{"compound": "low-density amorphous structure of InGaZnO4 at 4.75 grams per cubic centimetre", "system": "In atom (with a share of the trapped electrons; neighbours O at 2.15, 2.15 and 2.22 Å; nearest metal Zn at 2.67 Å; 3.53 Å from the defect) at interstitial H (charge -1; as a hydroxyl; nearest metals Zn at 2.4 Å, In at 2.5 Å, Zn at 2.5 Å, Zn at 2.9 Å and Ga at 3.1 Å)", "method": "r²SCAN ΔSCF", "remark": "not checked against measurements; a learned potential made the glass; metals trap two of the electrons, and in HSE06 such forms are almost never as stable as charge +1; without the cell's charged background, about 0.2 eV higher per unit of positive charge", "In 3d BE shift vs. mean In BE of the defect-free film [eV]": -0.27}
{"compound": "In2O3 in the amorphous state", "system": "In atom (with a share of the trapped electrons; neighbours O at 2.05, 2.10, 2.24 and 2.38 Å; nearest metal In at 2.89 Å; 2.71 Å from the defect) at interstitial H (charge -1; as a hydroxyl; nearest metals In at 2.7 Å, In at 2.7 Å, In at 2.8 Å, In at 3.0 Å and In at 3.1 Å)", "method": "HSE06 ΔSCF on r²SCAN geometries", "remark": "not checked against measurements; a learned potential made the glass; it may ionize in a larger cell; metals trap two of the electrons, and in HSE06 such forms are almost never as stable as charge +1; without the cell's charged background, about 0.2 eV higher per unit of positive charge", "In 3d BE shift vs. mean In BE of the defect-free film [eV]": -0.35}
{"compound": "amorphous In-Ga-Zn oxide (In:Ga:Zn = 4:1:1)", "system": "In atom (with a share of the trapped electrons; neighbours O at 2.06, 2.20, 2.25 and 2.38 Å; nearest metal In at 2.92 Å; 1.62 Å from the defect) at an O vacancy holding one H (charge -1; as H on metal; the missing O was bonded to 3 In and 1 Ga; nearest metals In at 1.6 Å, In at 1.7 Å, In at 2.5 Å, In at 3.3 Å and In at 3.4 Å)", "method": "LAK ΔSCF on r²SCAN geometries", "remark": "not checked against measurements; a learned potential made the glass; it may ionize in a larger cell; metals trap two of the electrons, and in HSE06 such forms are almost never as stable as charge +1; without the cell's charged background, about 0.2 eV higher per unit of positive charge", "In 3d BE shift vs. mean In BE of the defect-free film [eV]": -0.82}